We ran r2SCAN+rVV10 with HSE06 band edges on fluorine at the tellurium position in ordered AgGa0.5Al0.5Te2 (space group No. 82) and found that its transition level (+/-) above Ev is 0.68 eV and its transition level (+/-) below Ec is 0.96 eV. We ran r2SCAN on the neutral yttrium vacancy in Y3Co2Ge3 (space group No. 63) (site 4c at 0 0.14 0.25, Y-rich) and found that its defect formation energy (no ionic relaxation) is 3.38 eV and its change in net magnetisation is 0.7 μ_B. When zinc at the lithium position in B1 LiH is calculated with HSE06 (remark: further charges may be stable), the transition level (+/-) above Ev is 3.89 eV and the transition level (+/-) below Ec is 0.08 eV. When a (011)-oriented Pr6RuBr10 surface (space group No. 2) (Br-terminated, with Br (out of PrBr), Br, Pr, Pr (out of PrBr) and PrBr beneath) is calculated with r2SCAN+rVV10, the vertical relaxation of surface bromine (negative towards the centre of the slab) is 0.06 angstrom. When a (110)-oriented AuGeP surface (space group No. 5) (Ge-terminated, with Au beneath, from the bulk band edges) is calculated with HSE06, the conduction band minimum below the vacuum level is 3.99 eV. When molybdenum at the vanadium position in brannerite-type MgV2O6 (space group No. 12) is calculated with r2SCAN with HSE06 band edges, the full width at half maximum of the emission band at room temperature for hole capture at charge 0 is 0.48 eV. We ran r2SCAN with HSE06 band edges on the silicon vacancy in kesterite Ag2ZnSiSe4 (remark: further charges may be stable) and found that its unpaired-electron count n_unp at a net charge of +2 is 0.00, its unpaired-electron count n_unp at a net charge of +1 is 1, its unpaired-electron count n_unp at a net charge of 0 is 0.00, its unpaired-electron count n_unp at a net charge of -1 is 1, its unpaired-electron count n_unp at a net charge of -2 is 2 and its unpaired-electron count n_unp at a net charge of -3 is 1. When a (110)-oriented Cu3Au-type ZrPt3 surface (terminated by a half-occupied layer of ZrPt, with 2 Pt beneath) is calculated with r2SCAN, the γ_surf is 2.29 J m-2.